Task: estimate the r²SCAN+rVV10 result for the etch step (*O)3Si(CH3) + OH(g) → (*O)3Si(CH2•) + H2O(g) (OH• taking H) on single-silanol-terminated (101) surface of α-cristobalite SiO2 with a hydroxyl density of 4.9 nm⁻² (supercell cross-section 1.63 nm²) (remark: so low a frequency is only rough).
Answer: lower bound on the imaginary frequency of the transition state 122 cm-1